{"compound": "In2ZnGeN4", "space_group": "Pmn21", "method": "the study of doping limits (r2SCAN+rVV10, against HSE06's band edges)", "p-type doping limit above the valence-band top [eV]": 1.35, "n-type doping limit below the conduction-band bottom [eV]": -1.184}
{"compound": "Th3P4-type La3Te4", "method": "r2SCAN+rVV10", "density [g/cm³]": 6.84, "energy above competing phases [meV/atom]": 1, "cohesive energy [eV/atom]": 5.11, "states at Fermi level [per eV per atom]": 0.89}